Computed values

When Sc6Cu2Ge [Immm] is calculated with DFT (r2SCAN), the average volume per atom is 20.2 Å³ per atom.